Simulation summary

[HISS] Na₂VS₂F (C2/m, monoclinic), strained +2.25% in shear between [010] and [100] (remark: doubtful: the result may have an error that comes from the set-up or the analysis): largest single-site spin moment (m_max) = 1.850 μ_B